Computed values

When the reaction Ru(tmm)(CO)3 → Ru(tmm)(CO)2* + CO (Ru(tmm)(CO)3 = tricarbonyl(trimethylenemethane)ruthenium) at a full inhibitor layer of acetic acid (bound by AcOH + OH* → C2H3O2* + H2O; 4.1 per nm²) on a-TiO2 with a surface OH coverage of 4.1 per nm² (1.46 nm² cell) is calculated with optB88-vdW//r²SCAN+rVV10 (remark: not checked against measurements; one patch of a glass that a learned potential made), the adsorbed-product state energy with respect to the isolated reactants is 0.49 eV and the E(separated products) − E(separated reactants) is 0.69 eV.
We ran r²SCAN+rVV10 on HBr/β-Ga2O3(010) (reconstructed, initially bare, HBr coverage 0.7 nm⁻²) (1.37 nm² cell) (remark: from a provisional projection) and found that its initial-state average ICOHP of the back bonds to Ga left unbroken, for surface O that gains 1 added H neighbours is -6.90 eV and its avg. ICOHP (O–Ga back bonds, intact), after modification, surface O bound to 1 added H is -4.92 eV.
We ran r²SCAN+rVV10 on the etch step *AuCl2 + *Cl → AuCl3(g) (the Au is an adatom, and takes Cl from the terrace) on Au(111) at a terrace loading of 0.9 Cl/nm² (1.16 nm² cell) (remark: not checked against measurements; no saddle was found) and found that its activation energy barrier is 4.10 eV.
We ran ωB97M-V//ωB97X-D3(BJ) on the gas-phase dissociation HfCl3(SMe) → HfCl3 + SMe (remark: not checked against measurements) and found that its ΔE_diss(0 K) is 3.86 eV.
When the gas-phase silylation MoH2Cp2 + Si2H6 → MoH(SiH3)Cp2 + SiH4 is calculated with ωB97M-V//ωB97X-D3(BJ) (remark: not checked against measurements), the H(products) − H(reactants) at 298 K is -44.9 kJ/mol, the Gibbs free energy of reaction at 100 °C and 1 bar is -36.6 kJ/mol, the Gibbs free energy of reaction at 200 °C and 1 bar is -34.1 kJ/mol, the Gibbs free energy of reaction at 300 °C and 1 bar is -31.5 kJ/mol and the Gibbs free energy of reaction at 400 °C and 1 bar is -28.8 kJ/mol.
When an N atom (in C8H24N4Ta; bonded to 2 C and Ta; N-C 1.44 to 1.46 Å, N-Ta 2.04 Å) of reacted Ta(NMe2)5 (split into C8H24N4Ta (on Si and Ti) and C2H6N (on Ti)) on clean (001) face of TiSi2 in the C54 structure (coverage 0.64 per nm²) is calculated with PBEsol ΔSCF on r²SCAN+rVV10 geometries (remark: not checked against measurements; the thin slab distorts; the surface is metastable, as it has a lower form; other products may be lower), the N 1s core-electron binding energy shift ΔCEBE relative to the mean over non-equivalent N atoms with 2 C and Ta as bonded neighbours in Ta(NMe2)5 vapour, after adding the work function of the surface without the adsorbate is -0.66 eV.
We ran r²SCAN ΔSCF on r²SCAN+rVV10 geometries on a C atom (bonded to H, N and 2 C; one of 2 alike) of intact adsorbed SiH3(NiPr2) on bare NiAl(110) surface (coverage 1.08 per nm²) (remark: not checked against measurements; partly dissociated, with a bond stretched by over 18%) and found that its initial-state part of the C 1s shift (relative to C bonded to H, N and 2 C in gaseous SiH3(NiPr2), after adding the adsorbate-free surface's work function) is 0.94 eV.
We ran DFT-r2SCAN on hcp-Ru(0001) slab with one N atom adsorbed per supercell (101 Å² surface cell) and found that its d(Ru–N), mean over bonds between added atoms and substrate is 1.92 Å.
We ran r²SCAN+rVV10 on one adsorbed Cu atom on a (0001)-oriented Co substrate compressed by 1.5% along both in-plane directions (remark: this method missed its lab check on metal adatoms) and found that its adatom adsorption energy E_ads (gas-phase atom as zero, negative if bound) is -3.374 eV.
We ran B2GP-PLYP-D3(BJ)//ωB97X-D3(BJ) on the gas-phase dissociation Bi(NMe2)3 → Bi(NMe2)2 + NMe2 (remark: not checked against measurements) and found that its ΔE_diss(0 K) is 1.98 eV.
When the reaction O(surface) + F2(g) → 2 F(surface) + 1/2 O2(g) on rearranged form of amorphous SiO2 with F, after replacing 0.7 O per nm² by 2 F each (1.45 nm² cell) is calculated with r²SCAN+rVV10 (remark: not checked against measurements; one patch of a glass that a learned potential made), the average reaction energy from zero to this coverage is -4.50 eV.
When O interstitial in amorphous In-Zn-O (In:Zn = 5:1) (at a site where it rests at charge 0 as a peroxide ion, with O bonded to In at 2.11 Å, In at 2.17 Å, and O bonded to In at 2.12 Å, In at 2.16 Å) is calculated with DFT-r2SCAN (remark: a learned potential made the glass; not checked against measurements, and a related check on crystals missed; a single hole may be bound too weakly; one site in one model; includes a lasting rearrangement of the glass; a lower form of another sort isn't counted), the U_eff is -1.09 eV.
We ran DFT-r2SCAN on an O atom (bonded to 3 In and 1 Ga; to 2 In and 1 Ga without the defect; 3.84 Å from the defect) at an O vacancy (charge 0; the missing O was bonded to 1 In and 2 Ga; nearest metals Ga at 1.7 Å, Ga at 1.7 Å, In at 2.5 Å, In at 2.9 Å and Ga at 3.2 Å) in In-Ga-O in the amorphous phase (In:Ga at. ratio 1:1) (remark: not checked against measurements; a learned potential made the glass; with the core hole its sign may differ) and found that its O 1s binding energy shift in the initial-state approximation, relative to the O mean in the pristine film is 0.04 eV and its initial-state chemical shift of the O 1s XPS binding energy from the same atom's defect-free value is 0.27 eV.
We ran DFT-r2SCAN on Ge on Al's site next to interstitial O in alpha-Al2O3 (R-3c) (charge -3) (remark: such values missed their lab check, which had only other elements) and found that its Al 2p binding energy shift from the defect-free crystal in the initial-state approximation, for one atom 1.7 Å from the defect centre (lower value of 2 site types at this distance) is -0.88 eV, its initial-state Al 2p core-level binding energy shift relative to the pristine crystal for an atom 1.7 Å from the defect center (higher value of 2 inequivalent site types at that distance) is -0.76 eV, its initial-state chemical shift of the aluminum 2p binding energy for one atom 2.0 Å from the centre of the defect, referenced to the perfect lattice is -1.13 eV, its initial-state chemical shift of the aluminum 2p binding energy for one atom 2.7 Å from the centre of the defect, referenced to the perfect lattice is -0.81 eV and its initial-state chemical shift of the aluminum 2p binding energy for one atom 3.7 Å from the centre of the defect, referenced to the perfect lattice is -0.79 eV.
We ran r²SCAN with spin–orbit coupling + Boltzmann transport with a constant relaxation time on LaCu2Ge2 (I4/mmm) (r2SCAN structure) (remark: the same calculation in r2SCAN missed its lab check on Hall coefficients for a constant mean free path) and found that its 295 K ordinary Hall coeff. (low field, B along a, − for electrons, + for holes) is 3.11 ×10⁻¹⁰ m³/C, its 295 K low-field ordinary Hall coefficient (B along c, electrons negative, holes positive) is 0.401 ×10⁻¹⁰ m³/C and its low-field ordinary Hall constant at 295 K, averaged over field directions (positive if hole-like) is 2.21 ×10⁻¹⁰ m³/C.
We ran r²SCAN molecular dynamics on the recoil ejection of H from the surface of Si0.5Ge0.5(100)(2×1) with one H at each end of every dimer, after taking up 0.8 × 10¹⁴ HF/cm² (kick along the outward normal to the H atom, which has 1 H-Ge bond to the surface and is outermost, 1.22 nm² cell at 0 K) (remark: not checked against measurements; from the kinematics of one elastic head-on hit from behind, so not a sputtering threshold) and found that its minimum He projectile energy E_min for the threshold recoil is 5.05 eV, its minimum Ne projectile energy E_min for the threshold recoil is 17.9 eV, its minimum Ar projectile energy E_min for the threshold recoil is 33.8 eV, its minimum Kr projectile energy E_min for the threshold recoil is 69.0 eV, its minimum Xe projectile energy E_min for the threshold recoil is 107 eV and its electron energy at which the maximum energy transfer T_max equals the threshold recoil energy is 1.49 keV.
We ran RPBE//rev-vdW-DF2 on Ti(HI)NI3 on N/Ti-terminated TiN(100) (remark: the same calculation in rev-vdW-DF2 missed its lab check) and found that its energy of formation from Ti(s), HI(g), NH3(g) and H2(g) is -4.61 eV.
When the transition structure for forming BCl2 and CH3Cl from BCl3 and CH3 by gas-phase abstraction (doublet path) is calculated with ωB97X-D3(BJ), the distance between the B and Cl atoms of the bond being broken is 1.83 Å, the Mayer bond order of the breaking B–Cl bond is 0.99, the length of the developing carbon–chlorine bond is 1.88 Å and the Mayer bond order between the bond-forming C and Cl atoms is 0.74.
We ran DD-PBE0 + transition-state theory with r²SCAN prefactors on interstitial H in amorphous InGaZnO4 (cooled at 270 K/ps) (168-atom sample no. 5) (remark: a learned potential made the glass; the activation energy is too high, to judge by measurements; the highest saddle's energy is only estimated) and found that its log10 of the defect diffusion coefficient in cm²/s for charge state +1 at 100 °C is -15.0, its log10 of the defect diffusion coefficient in cm²/s for charge state +1 at 200 °C is -12.1, its log10 of the defect diffusion coefficient in cm²/s for charge state +1 at 300 °C is -10.3 and its log10 of the defect diffusion coefficient in cm²/s for charge state +1 at 400 °C is -9.0.
When gaseous InMe(OMe)⁺ (singlet, cation of: methoxo(methyl)indium) is calculated with ωB97X-D3(BJ), the zero-point energy is 2.129 eV.
We ran DFT-HSE06 on Ti in an interstitial position in HfZrO4 (Cmmm) (remark: a lower state may be missing; less sure for a partly filled d or f shell; the host's gap may be too narrow; this method missed its lab check) and found that its ε(3+/4+) − Ev is 2.80 eV, its Ec − ε(3+/4+) is 2.52 eV, its ε(2+/3+) − Ev is 3.80 eV, its Ec − ε(2+/3+) is 1.52 eV, its ε(+/2+) − Ev is 4.37 eV and its Ec − ε(+/2+) is 0.95 eV.
When the gas-phase dissociative electron attachment e⁻ + SiH2Me → SiH2 + CH3⁻ is calculated with B2GP-PLYP-D3(BJ)//ωB97X-D3(BJ) (remark: not checked against measurements), the reaction threshold energy from thermochemistry at 0 K is 2.83 eV.
We ran r²SCAN on HSE06 geometries on a substitutional Ti impurity at the Zr site in monoclinic ZrO2 (charge +1, spin 1/2, about C1 symmetry, nucleus: O with 3 Zr at 2.04 to 2.17 Å, 2.77 Å from the atom with the most spin) (remark: a lower, rearranged state exists) and found that its eQV_zz/h at the ¹⁷O nucleus is 0.95 MHz and its local spin population from Voronoi analysis is 0.047 electrons.
When the reaction H* + H* → H2(g) (recombinative desorption) at two top atoms that surface each other across a trough (Ga-H and As-H) on otherwise unpassivated GaAs(110) surface (1.35 nm² cell) is calculated with ωB97M-V//r²SCAN+rVV10 (remark: not checked against measurements), the reaction energy with products at infinite separation is -0.19 eV, the reaction energy with products still adsorbed is -0.30 eV and the product desorption energy is 0.12 eV.
We ran HISS on a substitutional Sn impurity at the Zn site in zinc-blende ZnS (F-43m) (net spin 1 μB at charge +1 and 0 μB at charge 0) (remark: such barriers missed their lab check, and real ones can be far lower) and found that its classical electron capture barrier at charge +1 from the configuration coordinate diagram is 0.60 eV, its Marcus barrier for conduction-band electron capture by the +1 charge state is 0.45 eV, its classical h⁺ capture barrier (CCD curve crossing, q_initial = 0) is 1.20 eV and its activation barrier for capture of a hole at charge 0, Marcus model is 0.84 eV.
We ran B2GP-PLYP-D3(BJ)//ωB97X-D3(BJ) on the gas-phase dissociation Mn(allyl)2 → Mn(allyl) + allyl (remark: not checked against measurements; a ground state's spin is unsure; spin-contaminated) and found that its ΔE_diss(0 K) is 2.19 eV.
When an O atom (bonded to 1 In and 2 Ga; 3.92 Å from the defect) at an O vacancy holding one H (charge +1; as H on metal; the missing O was bonded to 1 In and 3 Ga; nearest metals Ga at 2.0 Å, In at 2.3 Å, Ga at 2.4 Å, Ga at 2.9 Å and In at 3.6 Å) in amorphous In-Ga oxide (In:Ga = 1:5) is calculated with LAK on r²SCAN geometries (remark: such values missed their lab check; a learned potential made the glass), the ¹⁷O quadrupolar coupling constant C_Q is 6.11 MHz.
We ran r²SCAN+rVV10//rev-vdW-DF2 on adsorbed Si3H8 + adsorbed F → adsorbed SiH3SiH2SiH2 + adsorbed HF on Si-terminated tetragonal MoSi2(112) (remark: not checked against measurements) and found that its energy of reaction with all species adsorbed separately is 0.86 eV.
We ran DFT-HSE06 on Ag at a substitutional site in Ge (net spin 1 μB at charge -2 and 0 μB at charge -3) and found that its offset ΔQ of the potential energy curve minima for charge states -2 and -3 is 2.53 amu^½ Å and its peak atomic displacement for the -2/-3 charge-state pair is 0.09 Å.
When the gas-phase dissociation Zn(NHMe)2 → Zn(NHMe) + NHMe is calculated with PBE0-D3(BJ)//ωB97X-D3(BJ) (remark: not checked against measurements), the ΔE_diss(0 K) is 3.10 eV.
When 1T-PtSe2 (monolayer, free-standing), defect: C adatom is calculated with DFT-HSE06 (remark: the same atoms are lower as another defect; such values missed their lab check), the ε(0/+) − Ev is 0.57 eV, the Ec − ε(0/+) is 1.41 eV, the (+1/0) charge transition level relative to the vacuum level is -5.57 eV, the ε(-/0) − Ev is 1.65 eV, the Ec − ε(-/0) is 0.33 eV and the (0/-1) charge transition level relative to the vacuum level is -4.48 eV.
We ran PBE0-D3(BJ)//ωB97X-D3(BJ) on the gas-phase dissociative electron attachment e⁻ + WCpH2 → WCpH⁻ + H (remark: not checked against measurements; a ground state's spin is unsure) and found that its reaction threshold energy from thermochemistry at 0 K is 2.25 eV.